First-principles data

HSE06 predicts that AsCl₆InPb (No. 149) (constrained to the ScInPbCl₆ lattice) has an average distance from each atom to its closest neighbor of 2.633 Å and an average As-site bond length (6 nearest neighbors) of 2.507 Å.

r2SCAN gives RuIr (P-3m1) (-3% biaxial strain in the (0001) plane, other dimensions held) an average distance from each atom to its closest neighbor of 2.610 Å, a minimum distance from Ir to its nearest neighbors of 2.642 Å and a longest Ir–X distance (X = first-shell neighbor) of 2.734 Å.

PBEsol gives Cd₃SeTe₂ (No. 5) (constrained to the Hg₃SeTe₂ lattice) an average distance from each atom to its closest neighbor of 2.748 Å and an average distance from the Cd site to its first coordination shell of 2.753 Å.

HSE06 predicts that bismuth niobate (No. 15) (+1.5% biaxial strain parallel to (010), zero out-of-plane strain) has an average distance from each atom to its closest neighbor of 1.974 Å, a minimum distance from O to its nearest neighbors of 1.866 Å and a longest O–X distance (X = first-shell neighbor) of 1.920 Å.

r2SCAN gives Cs₂I₆NaV (No. 164) (under +3% shear between [11̄00] and [0001]) an average distance from each atom to its closest neighbor of 3.070 Å, a minimum distance from Na to its nearest neighbors of 3.090 Å and a longest Na–X distance (X = first-shell neighbor) of 3.113 Å.

r2SCAN predicts that beta-lead dioxide (under +4.5% shear between [001] and [110]) has an average distance from each atom to its closest neighbor of 2.160 Å, a minimum distance from O to its nearest neighbors of 2.151 Å and a longest O–X distance (X = first-shell neighbor) of 2.216 Å.

r2SCAN gives AlIn₂N₄Y (No. 139) (constrained to the ScIn₂AlN₄ lattice) an average distance from each atom to its closest neighbor of 2.140 Å and an average Y-site bond length (6 nearest neighbors) of 2.333 Å.

r2SCAN predicts that Al₂Cd₃O₆ (No. 160) (constrained to the Mg₃Al₂O₆ lattice) has an average distance from each atom to its closest neighbor of 1.887 Å and an average Cd-site bond length (4 nearest neighbors) of 2.003 Å.

HSE06+D3 predicts that rhombohedral antimony telluride (No. 166) (under +1.2% shear between [112̄0] and [11̄00]) has an average distance from each atom to its closest neighbor of 3.009 Å, a minimum distance from Te to its nearest neighbors of 2.975 Å and a longest Te–X distance (X = first-shell neighbor) of 3.150 Å.

r2SCAN gives Sc4SSe5 (C2/m) (+2.4% uniaxial strain along [100], other dimensions held) an average distance from each atom to its closest neighbor of 2.649 Å, a minimum distance from Sc to its nearest neighbors of 2.586 Å and a longest Sc–X distance (X = first-shell neighbor) of 2.868 Å.

r2SCAN predicts that As₂In₃P (No. 123) (constrained to the In₃PSb₂ lattice) has an average distance from each atom to its closest neighbor of 3.115 Å and an average As-site bond length (13 nearest neighbors) of 3.395 Å.

rev-vdW-DF2 predicts that rock salt zinc oxide (No. 225) (remark: doubtful) has an average distance from each atom to its closest neighbor of 2.154 Å and an average Zn-site bond length (2 nearest neighbors) of 2.154 Å.